LC-ωPBE-D3(BJ)/SMD//B3LYP-D4 gives Si(OH)3(CH3) + H3PO4 → CH4 + Si(OH)3(OP(O)(OH)2) in aqueous solution (solutes in molecular (undissociated) form, 1 M in pure water, implicit solvation only) (remark: checked against only a few measurements) a Gibbs energy of reaction at 25 °C of -88.9 kJ/mol. DLPNO-CCSD(T)/CBS//B3LYP-D4 plus ωB97M-V/SMD solvation gives the aqueous-phase conversion of CH3COOH and Si(OH)3(OSi(OH)3) to Si(OH)3(OC(O)(CH3)) and Si(OH)4 (solutes in molecular (undissociated) form, 1 M in pure water, implicit solvation only) (remark: checked against only a few measurements) a Gibbs energy of reaction at 25 °C of 24.3 kJ/mol. r2SCAN-D4/SMD//B3LYP-D4 gives the formation of SiF3(SiH3) and SiH4 from HF and SiF2(SiH3)2 in aqueous solution (solutes in molecular (undissociated) form, 1 M in pure water, implicit solvation only) (remark: checked against only a few measurements; the continuum hydrates HF too weakly) a Gibbs energy of reaction at 25 °C of -154.2 kJ/mol. DLPNO-CCSD(T)/CBS//B3LYP-D4 plus ωB97M-V/SMD solvation gives the aqueous reaction NH3 + Ti(OH)3(NHTi(OH)3) → Ti(OH)3(NH2) + Ti(OH)3(NH2) (undissociated molecules at 1 mol/L in pure water, no explicit solvent) (remark: checked against only a few measurements) a Gibbs energy of reaction at 25 °C of -88.4 kJ/mol. r2SCAN-D4/SMD//B3LYP-D4 predicts that the aqueous reaction SiF(OH)2(CH3) + H2O → CH4 + SiF(OH)3 (undissociated molecules at 1 mol/L in pure water, no explicit solvent) (remark: checked against only a few measurements) has a Gibbs energy of reaction at 25 °C of -99.0 kJ/mol. r2SCAN-D4/SMD//B3LYP-D4 predicts that the aqueous reaction H3PO4 + Zn(OH)(OIn(OH)2(H2O))(H2O)2 → Zn(OH)(OP(O)(OH)2)(H2O)2 + In(OH)3(H2O) (solutes in molecular (undissociated) form, 1 M in pure water, implicit solvation only) (remark: checked against only a few measurements) has a Gibbs energy of reaction at 25 °C of -7.5 kJ/mol. r2SCAN-D4/SMD//B3LYP-D4 gives the formation of SiH2(OH)2 and GeH4 from H2O and SiH2(OH)(GeH3) in aqueous solution (solutes in molecular (undissociated) form, 1 M in pure water, implicit solvation only) (remark: checked against only a few measurements) a Gibbs energy of reaction at 25 °C of -98.0 kJ/mol. LC-ωPBE-D3(BJ)/SMD//B3LYP-D4 gives the solution reaction HCl + Si(OH)3(OSi(OH)3) → SiCl(OH)3 + Si(OH)4 (solvent: water) (solutes in molecular (undissociated) form, 1 M in pure water, implicit solvation only) (remark: checked against only a few measurements) a Gibbs energy of reaction at 25 °C of 9.8 kJ/mol. r2SCAN-D4/SMD//B3LYP-D4 gives the solution reaction H2O + Ge(OH)3(OGeF(OH)2) → GeF(OH)3 + Ge(OH)4 (solvent: water) (solutes in molecular (undissociated) form, 1 M in pure water, implicit solvation only) (remark: checked against only a few measurements) a Gibbs energy of reaction at 25 °C of -8.4 kJ/mol. PBE0-D3(BJ)/SMD//B3LYP-D4 gives the aqueous reaction Si(CH3)3(NHSi(NH2)3) + H2O → Si(CH3)3(NH2) + Si(OH)(NH2)3 (undissociated molecules at 1 mol/L in pure water, no explicit solvent) (remark: checked against only a few measurements) a Gibbs energy of reaction at 25 °C of -38.6 kJ/mol. DLPNO-CCSD(T)/CBS//B3LYP-D4 plus ωB97M-V/SMD solvation gives the formation of CH3COOH and SiF2(OH)(SiH3) from CH3C(O)OOH and SiHF2(SiH3) in aqueous solution (solutes in molecular (undissociated) form, 1 M in pure water, implicit solvation only) (remark: checked against only a few measurements) a Gibbs energy of reaction at 25 °C of -467.3 kJ/mol. LC-ωPBE-D3(BJ)/SMD//B3LYP-D4 gives the formation of H2O and Si(SiH3)2(OSiH3)2 from H2O2 and Si(SiH3)3(OSiH3) in aqueous solution (solutes in molecular (undissociated) form, 1 M in pure water, implicit solvation only) (remark: checked against only a few measurements) a Gibbs energy of reaction at 25 °C of -505.7 kJ/mol. DLPNO-CCSD(T)/CBS//B3LYP-D4 plus ωB97M-V/SMD solvation gives H3PO4 + SiCl(SiH3)3 → HCl + Si(SiH3)3(OP(O)(OH)2) in aqueous solution (solutes in molecular (undissociated) form, 1 M in pure water, implicit solvation only) (remark: checked against only a few measurements) a Gibbs energy of reaction at 25 °C of 22.7 kJ/mol. r2SCAN-D4/SMD//B3LYP-D4 predicts that the solution reaction H2O2 + Sn(OH)3(NHSn(OH)3) → Sn(OH)3(OOH) + Sn(OH)3(NH2) (solvent: water) (solutes in molecular (undissociated) form, 1 M in pure water, implicit solvation only) (remark: checked against only a few measurements) has a Gibbs energy of reaction at 25 °C of -7.1 kJ/mol. LC-ωPBE-D3(BJ)/SMD//B3LYP-D4 gives the formation of NH3 and Si(OOH)(NHSiH3)3 from Si(NH2)(NHSiH3)3 and H2O2 in aqueous solution (solutes in molecular (undissociated) form, 1 M in pure water, implicit solvation only) (remark: checked against only a few measurements) a Gibbs energy of reaction at 25 °C of -28.0 kJ/mol. ωB97M-V/C-PCM//B3LYP-D4 predicts that the formation of Si(OH)(OOH)(OSiH3)2 and SiH3(OH) from H2O2 and Si(OH)(OSiH3)3 in aqueous solution (solutes in molecular (undissociated) form, 1 M in pure water, implicit solvation only) (remark: checked against only a few measurements) has a Gibbs energy of reaction at 25 °C of 28.4 kJ/mol. ωB97M-V/SMD//B3LYP-D4 gives the aqueous reaction H2O + [PH(O)2(OPH(O)(OH))]⁻ → PH(O)(OH)2 + [PH(O)2(OH)]⁻ (solutes in molecular (undissociated) form, 1 M in pure water, implicit solvation only) (remark: checked against only a few measurements) a Gibbs energy of reaction at 25 °C of -2.8 kJ/mol and an electronic energy of reaction of 14.9 kJ/mol. ωB97M-V/C-PCM//B3LYP-D4 gives the formation of CH3COOH and SiF3(OH) from CH3C(O)OOH and SiHF3 in aqueous solution (solutes in molecular (undissociated) form, 1 M in pure water, implicit solvation only) (remark: checked against only a few measurements) a Gibbs energy of reaction at 25 °C of -441.8 kJ/mol. ωB97M-V/C-PCM//B3LYP-D4 predicts that the formation of HF and SiF3(NH2) from SiF4 and NH3 in aqueous solution (solutes in molecular (undissociated) form, 1 M in pure water, implicit solvation only) (remark: checked against only a few measurements) has a Gibbs energy of reaction at 25 °C of 46.8 kJ/mol. ωB97M-V/C-PCM//B3LYP-D4 gives the formation of HCl and Ge(OH)2(GeH3)(OGeH3) from HOCl and Ge(OH)2(GeH3)2 in aqueous solution (solutes in molecular (undissociated) form, 1 M in pure water, implicit solvation only) (remark: checked against only a few measurements) a Gibbs energy of reaction at 25 °C of -292.0 kJ/mol. ωB97M-V/SMD//B3LYP-D4 predicts that Si(OH)(NH2)2(NHSiH3) + H2SO4 → SiH3(NH2) + Si(OH)(NH2)2(OS(O)2(OH)) in aqueous solution (solutes in molecular (undissociated) form, 1 M in pure water, implicit solvation only) (remark: checked against only a few measurements) has a Gibbs energy of reaction at 25 °C of -102.1 kJ/mol and an electronic energy of reaction of -108.8 kJ/mol. DLPNO-CCSD(T)/CBS//B3LYP-D4 plus ωB97M-V/SMD solvation predicts that the formation of InF(OH)(OOH)(H2O) and In(OH)3(H2O) from H2O2 and In(OH)2(OInF(OH)(H2O))(H2O) in aqueous solution (solutes in molecular (undissociated) form, 1 M in pure water, implicit solvation only) (remark: checked against only a few measurements) has a Gibbs energy of reaction at 25 °C of 48.8 kJ/mol. ωB97M-V/SMD//B3LYP-D4 predicts that SiF(OSiH3)3 + H3PO4 → HF + Si(OSiH3)3(OP(O)(OH)2) in aqueous solution (solutes in molecular (undissociated) form, 1 M in pure water, implicit solvation only) (remark: checked against only a few measurements; the continuum hydrates HF too weakly) has a Gibbs energy of reaction at 25 °C of 39.0 kJ/mol and an electronic energy of reaction of 20.1 kJ/mol. ωB97M-V/SMD//B3LYP-D4 predicts that the Ge(OH)3(OGe(OH)3) → P(O)(OH)2(OGe(OH)3) step in water (consuming H3PO4 and releasing Ge(OH)4) (solutes in molecular (undissociated) form, 1 M in pure water, implicit solvation only) (remark: checked against only a few measurements) has a Gibbs energy of reaction at 25 °C of -1.2 kJ/mol and an electronic energy of reaction of -1.3 kJ/mol. r2SCAN-D4/SMD//B3LYP-D4 gives the formation of SiF(OH)(CH3)(SiH3) and SiH4 from Si(OH)(CH3)(SiH3)2 and HF in aqueous solution (solutes in molecular (undissociated) form, 1 M in pure water, implicit solvation only) (remark: checked against only a few measurements; the continuum hydrates HF too weakly) a Gibbs energy of reaction at 25 °C of -148.6 kJ/mol. DLPNO-CCSD(T)/CBS//B3LYP-D4 plus ωB97M-V/SMD solvation gives the formation of NH3 and SiF2(OH)(NH2) from SiF2(NH2)2 and H2O in aqueous solution (solutes in molecular (undissociated) form, 1 M in pure water, implicit solvation only) (remark: checked against only a few measurements) a Gibbs energy of reaction at 25 °C of -38.5 kJ/mol. LC-ωPBE-D3(BJ)/SMD//B3LYP-D4 predicts that the formation of SiH3(OH) and GeCl(OH)3 from HCl and Ge(OH)3(OSiH3) in aqueous solution (solutes in molecular (undissociated) form, 1 M in pure water, implicit solvation only) (remark: checked against only a few measurements) has a Gibbs energy of reaction at 25 °C of -23.0 kJ/mol. r2SCAN-D4/SMD//B3LYP-D4 gives the aqueous reaction H2O2 + Ge(OH)(GeH3)3 → H2O + Ge(OOH)(GeH3)3 (undissociated molecules at 1 mol/L in pure water, no explicit solvent) (remark: checked against only a few measurements) a Gibbs energy of reaction at 25 °C of -0.6 kJ/mol. r2SCAN-D4/SMD//B3LYP-D4 predicts that the aqueous reaction H2O + Si(OH)3(CH2Si(OH)3) → Si(OH)3(CH3) + Si(OH)4 (undissociated molecules at 1 mol/L in pure water, no explicit solvent) (remark: checked against only a few measurements) has a Gibbs energy of reaction at 25 °C of -96.4 kJ/mol. PBE0-D3(BJ)/SMD//B3LYP-D4 predicts that the aqueous reaction CH3C(O)OOH + Si(OH)(NH2)(SiH3)2 → CH3COOH + Si(OH)(NH2)(SiH3)(OSiH3) (undissociated molecules at 1 mol/L in pure water, no explicit solvent) (remark: checked against only a few measurements) has a Gibbs energy of reaction at 25 °C of -514.1 kJ/mol. LC-ωPBE-D3(BJ)/SMD//B3LYP-D4 gives the aqueous reaction H2O + H16Si10 (SMILES [SiH2]1[SiH]2[SiH2][SiH]3[SiH2][SiH]1[SiH2][SiH]([SiH2]2)[SiH2]3) → H18OSi10 (SMILES O[SiH]1[SiH2][SiH]2[SiH2][SiH]([SiH3])[SiH2][SiH]([SiH2]1)[SiH2]2) (solutes in molecular (undissociated) form, 1 M in pure water, implicit solvation only) (remark: checked against only a few measurements) a Gibbs energy of reaction at 25 °C of -3.9 kJ/mol. PBE0-D3(BJ)/SMD//B3LYP-D4 predicts that the formation of SiF(OH)3 and AsH3 from HF and Si(OH)3(AsH2) in aqueous solution (solutes in molecular (undissociated) form, 1 M in pure water, implicit solvation only) (remark: checked against only a few measurements; the continuum hydrates HF too weakly) has a Gibbs energy of reaction at 25 °C of -111.3 kJ/mol.